| Crystal | Symmetry | Case | Method | Remark | Result |
|---|---|---|---|---|---|
| ordered Sn0.2Si0.8C | #156 | biaxially strained by -3.6% in the (0001) plane | PBE | without LO-TO splitting | highest optical phonon frequency at Γ 943 1/cm |
| B1 F4 Ga1 S1 | #216 | - | PBEsol | - | E_form -1.69 eV/atom |
| ordered Ba0.75Ca0.25Br2 | #221 | - | LDA | - | mean high-frequency relative permittivity 3.409; directionally averaged long-wavelength refractive index 1.846; birefringence (ne − no) 0.000 |
| AlBN2 | P-6m2 | - | PBE+D3(BJ) | - | a-axis length 2.876 Å; cell parameter along the c axis 6.223 Å; density 2.452 g/cm3; average distance from each atom to its closest neighbor 1.660 Å |
| ordered Ge0.5Si0.5O2 | #65 | +0.8% axial strain in the [100] direction | PBEsol | - | volume per atom 8.7 Å³/atom |
| smithsonite (zinc(II) carbonate) | - | biaxially strained by +3% in the (10-10) plane | HSE06@PBE | - | computed band gap 5.32 eV |
| O1 Pt1 S1 | #156 | - | rev-vdW-DF2 | - | density 9.468 g/cm3; average distance from each atom to its closest neighbor 2.222 Å; a-axis length 3.371 Å; cell parameter along the c axis 4.334 Å; ⟨d⟩ from the S site to its 6 NNs 2.587 Å |
| TaNb4C5 | P-6m2 | - | PET-OMat-S (machine-learned potential) | - | bulk elastic modulus 269 GPa |
| ordered SnS0.75Te0.25 | #166 | in the Ge4S3Te lattice | r2SCAN+rVV10 | - | computed band gap 0.00 eV |
| SnGeSi2O8 | Imm2 | +0.5% uniaxial strain along [010] | PBEsol | - | volume per atom 9.4 Å³/atom |
| Cr1 Nb1 O6 Pb1 Sr1 | #216 | - | PBE+U | - | net magnetization 0.30 μB/atom |
| wurtzite aluminium antimonide | #186 | - | PBEsol | - | lowest optical-branch frequency at the BZ center (negative for an imaginary mode) 44.15 1/cm |
| Cd3 Se2 Te2 Zn1 | #35 | - | Stillinger-Weber (force field) | - | volume per atom 29.3 Å³/atom |
| Ca2 O8 P2 Sr1 | #166 | +1.2% axial strain in the [0001] direction | PBEsol+D3(BJ) | doubtful | hole effective mass mh* harmonically averaged over directions 1.503 mₑ |
| Ir1 Ni3 Si4 | #9 | - | GFN1-xTB (tight binding) | - | bulk elastic modulus 108 GPa |
| ordered Sn1.5Ge1.5N4 | #6 | - | HSE06@PBE | - | computed direct gap Eg,dir 2.050 eV |
| nickel monoxide (NiO) | - | ultrathin sheet | rigid-ion Morse (force field) | without LO-TO splitting | highest optical phonon frequency at Γ 506 1/cm |
| zincblende titanium monocarbide | #216 | - | PBEsol | doubtful | hole effective mass mh* harmonically averaged over directions 0.830 mₑ |
| As5 In6 Sb1 | #156 | -3% uniaxial deformation along [0001], cell otherwise fixed | r2SCAN | - | computed band gap 0.00 eV |
| rocksalt tin monoarsenide | #225 | - | PBE | - | D(E) averaged from about 0.2 eV below to about 0.2 eV above EF 0.312 states/eV per atom; average band velocity magnitude at EF 15.01 10⁵ m/s; intraband plasma frequency ωp (isotropic average) 8.861 eV; ρ × λ (directional average) 9.302 10⁻¹⁶ Ω m² |
| ordered Ga0.5Al0.5N | #156 | - | PBE | - | static relative permittivity 9.7 |
| montroydite (mercury oxide) | #62 | sheared by +0.75% between the [001] and [100] axes | HSE06@PBE | - | computed direct gap Eg,dir 2.700 eV |
| AuSn2 | Fm-3m | on the lattice of IrSn2 | PBE | doubtful | average band velocity magnitude at EF 9.632 10⁵ m/s |
| ordered CsCl0.5Br0.5 | #12 | biaxially strained by +1.6% in the (001) plane | HSE06@PBE | - | computed band gap 5.51 eV |
| SnSiO4 | P2 | - | SevenNet-l3i5 (machine-learned potential) | - | lowest optical-branch frequency at the BZ center (negative for an imaginary mode) 39.42 1/cm |
| ordered Hf0.25Ti0.75O2 | #115 | - | PBE | - | volume per atom 10.4 Å³/atom |
| Sc4In3N7 | C2/m | - | PBEsol | - | E_form -1.08 eV/atom |
| Mo3 S4 Se4 V1 | #156 | biaxially strained by +0.5% in the (0001) plane | PBE+D3(BJ) | - | a-axis length 3.228 Å; cell parameter along the c axis 24.59 Å; density 5.861 g/cm3; average distance from each atom to its closest neighbor 2.433 Å; minimum first-shell distance around Mo 2.406 Å; longest Mo–X distance (X = first-shell neighbor) 2.527 Å |
| C8 Hf5 Nb3 | #123 | biaxially strained by +0.75% in the (100) plane | PET-MAD-S 1.6 (machine-learned potential) | - | volume per atom 12.1 Å³/atom |
| Br6 Cr1 Fe1 | - | ultrathin sheet | HSE06 | - | maximum atom-resolved spin moment 3.986 Bohr magnetons |
| Sr2ZrTiO6 | Fm-3m | -2% biaxial strain in the (111) plane | r2SCAN | - | hole effective mass mh* harmonically averaged over directions 1.233 mₑ; E(ε) − E(0) 11.32 meV per atom; average of the two in-plane principal stresses (tension taken as positive) -6.804 GPa |
| C1 N3 V4 | #221 | at 7.5 gigapascals | PBEsol | - | volume per atom 8.3 Å³/atom |